Computed values

* Zr2NiOsSb2 (P-4m2): r2SCAN calculated direct band gap 0.96 eV